Computed values

BaMnB2O5 [#14] by r²SCAN -> mean atomic volume 13 Å3/atom
CrNbSe4S [#11] by r2SCAN+rVV10 (remark: the magnetic order is undecided) -> maximum local magnetic moment 2.77 Bohr magnetons, saturation magnetisation μ_0M_s 0.23 T, absolute spin polarisation at the Fermi level 29 %, E(lowest non-FM order) − E(FM) 2 meV per magnetic atom
TbSnGe [#63] by r²SCAN (remark: 4f moments left out) -> total magnetic moment per atom 0.0 Bohr magnetons per atom
Cs2HoF5 [#62] by r2SCAN+rVV10 (remark: 4f moments left out) -> total magnetic moment per atom 0.0 Bohr magnetons per atom
Pd9GaSn2 [#107] by r²SCAN -> E_form -0.5 eV/atom
polar orthorhombic zirconium dioxide, La_Zr by r2SCAN, against HSE06's band edges -> acceptor ionisation energy (EA − EV) 0.87 eV, trap depth of the deepest defect level, relative to the nearest band edge 0.87 eV, defect emission peak energy 3.39 eV, classical energy barrier to non-radiative capture at the defect 2.35 eV
Cu3Ti-type Cu3Sn, temperature: 800 by PET-MAD -> spread in axial thermal expansivity (largest minus smallest) from 300 to 800 K, by molecular dynamics with a foundation-model potential 15.1 ppm/°C
GaPb2Sb (213) [#122] by r2SCAN+rVV10 -> E_surf 0.5 J m-2